OH-functionalized amorphous SiO2 (4.1 groups/nm²), reaction O-H* + SiH(NMe2)3 → O-Si(NMe2)3* + H2 (first ligand exchange), calculated in a cell of 1.45 square nanometers; r²SCAN+rVV10 (remark: this method missed its lab check on barriers; one patch of a glass that a learned potential made); activation barrier (from the adsorbed state) 1.75 eV; transition-state energy (relative to the separated reactants) 0.46 eV; reverse barrier (from the adsorbed products) 2.20 eV
bare α-Al2O3(0001), etch step (*Cl)2(*O)3AlCl → the surface without it + AlCl3(g) (AlCl3 leaving; once the site has reacted with 3 HCl), 1.37 nm² cell; ωB97M-V//r²SCAN+rVV10 (remark: not checked against measurements; the products lie above the transition state; the saddle covers only part of the step); activation barrier 2.44 eV; overall barrier (largest rise from any state to a later one, desorption included) 5.97 eV
H-covered 4H-SiC(0001) with bilayer steps, reaction SiH3(g) + H* → SiH4(g) (abstraction by a radical) at a surface C atom at a step's edge, 2.62 nm² cell; ωB97M-V//r²SCAN+rVV10 with a CCSD(T) cluster correction (remark: r2SCAN+rVV10 missed its lab check on barriers; a barrierless path may exist); activation barrier (from the adsorbed state) 0.80 eV; transition-state energy (relative to the separated reactants) 0.56 eV; reverse barrier (from the adsorbed products) 0.31 eV; overall barrier (largest rise from any state to a later one, desorption included) 0.80 eV
bare Co(0001) slab, reaction MoCl5 → MoCl5* (between the inhibitors) at a full inhibitor layer of acetic acid (bound by AcOH → C2H3O2* + ½ H2; 6.8 per nm²), less one molecule per cell,, cell footprint 1.47 nm²; rev-vdW-DF2//r²SCAN+rVV10 (remark: not checked against measurements; the adsorbed precursor is ionized, so this holds only at about one per cell; the inhibitors move aside, over an unknown barrier; the top may be a constrained point on the way into the layer); activation barrier (from the adsorbed state) 0.21 eV